| compound | space group | theory | remark | result |
|---|---|---|---|---|
| AuCu<sub>5</sub>Sn<sub>6</sub> | C2/m, #12 | SevenNet-l3i5 (machine-learned potential) | without LO-TO splitting | highest zone-center phonon 201 cm⁻¹ |
| HfZr3S8 | P-4m2 | PBEsol | - | calculated band gap 0.79 eV |
| ordered MoS<sub>0.25</sub>Se<sub>1.75</sub> | P3m1, #156 | PBE+D3(BJ) | - | electron effective mass 0.59 electron masses |
| Al5As3Sb2 | R3m | PBE | - | electron effective mass 0.09 electron masses |